First-principles data

With rev-vdW-DF2, we obtain for W2S3Se (#160) an average volume per atom of 18.6 Å³/atom.
Calculations on a nanosheet of ZrS2I2 (#2) (number of layers: 2) with r2SCAN+D3(BJ)-ATM yield an electron affinity of 4.58 eV.
With DFT-r2SCAN, we obtain for the (11-20) surface of BaRuPtO6 (#149) (10.5-Å-thick slab) a surface energy of 0.89 J/m².
With DFT-HSE06, we obtain for the (110) surface of triclinic CuWO4 (P-1) (3.4 Å film) (remark: not the ground state) a maximum atom-resolved spin moment of 0.749 μ_B.
Calculations on a neutral O interstitial in Hf2CrIn (P4/mmm) (32-atom cell, from the pure elements) with DFT-r2SCAN yield a defect formation energy of -2.24 eV.
With PET-MAD-S 1.6 (machine-learned potential), we obtain for gallium(III) selenide (#109) an E_f of -0.70 eV atom⁻¹. In the lab, Ga2Se3 (cubic, F-43m) shows a formation enthalpy of -408.8 kJ/mol (298 K).
With DFT-r2SCAN, we obtain for a film with its surfaces parallel to the (101) planes of V8Pt (roughly 11 Å in thickness, a {310} face of the cubic parent, outermost vanadium substituted with chromium) (remark: doubtful) a WF of 3.73 eV.
Calculations on Ge substituting for Ti in rock-salt TiC (Fm-3m) (1 in 16) with DFT-PBEsol yield a DOS near EF (about ±0.4 eV) of 0.182 states/eV per atom.